DFT results

Calculations on the reaction [C4H9S]* + ZrCl4 → Cl* + [C4H9S]ZrCl3 at a full inhibitor layer of butanethiol (bound by BuSH + OH* → C4H9S* + H2O; 3.3 per nm²), less one molecule per cell, on a-HfO2 with an OH site density of 6.7 sites/nm² (lateral cell area 1.19 nm², under 10 Pa of gas) with transition-state theory on r2SCAN+rVV10 (remark: not checked against measurements; from a constrained structure, not a true saddle; one patch of a glass that a learned potential made; the separated products may be too high; with estimated vibrations) yield a log10(net TOF / s⁻¹) at 150 °C, without competing reactions of -4.4, a log10(net TOF / s⁻¹) at 250 °C, without competing reactions of 0.6 and a log10(net TOF / s⁻¹) at 350 °C, without competing reactions of 2.7.

Calculations on the reaction SiMe2(C2H4CF3)(NMe2) → SiMe2(C2H4CF3)* + NMe2* (SiMe2(C2H4CF3)(NMe2) = (dimethylamino)dimethyl(3,3,3-trifluoropropyl)silane) on clean (100)-oriented TiN surface (1.16 nm² supercell) with optB88-vdW//r2SCAN+rVV10 (remark: r2SCAN+rVV10 missed its lab check on barriers) yield an activation barrier relative to the adsorbed state of 1.29 eV and an ETS relative to the separated reactants of -0.08 eV.